Calculated properties

* ZnCd$_{3}$Te$_{4}$ (space group Cm, No. 8): PBEsol mean distance from Cd to its 4 nearest neighbours 2.801 Å
* Cd$_{3}$Zn$_{3}$S$_{2}$SeTe$_{3}$ (space group Cm, No. 8): HSE06 mean distance from Cd to its 4 nearest neighbours 2.677 Å, mean distance from Zn to its 4 nearest neighbours 2.570 Å